MnPtNiSn [No. 216], under 4 GPa pressure by MACE-MPA-0 (machine-learned potential) -> average volume per atom 15 Å^3/atom